[DFT (PBE)] B₂CMoOs (P6₃mc, no. 186): formation enthalpy = -0.1 eV/atom
[DFT (r2SCAN)] AuKO₄Pt (Pnma, no. 62): formation enthalpy = -0.8 eV/atom
[DFT (r2SCAN)] Pd₂S₃Tl (P3̄m1, no. 164): formation enthalpy = -0.5 eV/atom
[HSE06+D3] Br₂GeLa₂ (R3̄m, no. 166): formation enthalpy = -1.7 eV/atom
[r2SCAN+rVV10] BaP₃ (C2/m, no. 12): formation enthalpy = -0.8 eV/atom
[r2SCAN+D4] Ta₂Te (P4/nmm, no. 129): formation enthalpy = -0.3 eV/atom
[r2SCAN+rVV10] H₈K₃Pt₂ (P4/mmm, no. 123): formation enthalpy = -0.3 eV/atom
[DFT (PBEsol)] PbPd (P6₃/mmc, no. 194): formation enthalpy = -0.2 eV/atom
[r2SCAN+rVV10] Br₂Pb₂Se (Pnma, no. 62): formation enthalpy = -0.9 eV/atom
[r2SCAN+rVV10] ClF₆NO₂ (Cmmm, no. 65): formation enthalpy = -0.6 eV/atom
[DFT (r2SCAN)] BaMgSn2 (Cmcm): formation enthalpy = -0.6 eV/atom
[r2SCAN+rVV10] BaBiCa (I4/mmm, no. 139): formation enthalpy = -1.0 eV/atom
[DFT (r2SCAN)] PdTe₄Y₄ (P4̄3m, no. 215): formation enthalpy = -1.3 eV/atom
[r2SCAN+rVV10] Cl₃RbSr (Pnma, no. 62): formation enthalpy = -2.7 eV/atom
[r2SCANh] Ge₂P₃Sb (Pnma, no. 62): formation enthalpy = 0.0 eV/atom
[DFT (r2SCAN)] KB2P2 (Pmc21): formation enthalpy = -0.3 eV/atom